Calculations on As substituting for Ni in NiB in Cmcm (1 in 12) with MS-B86bl yield a mean density of states in a window of roughly ±0.4 eV centred on EF of 0.397 states/eV per atom.